Computed values

Calculations on a (101̄0)-oriented surface of hexagonal hafnium nitride (HfN) (space group No. 194) (5.4 Å thin film) with PBEsol (remark: doubtful) yield a work function of 3.87 eV. Measurements on HfN (Fm-3m) find a work function of 3.7 eV.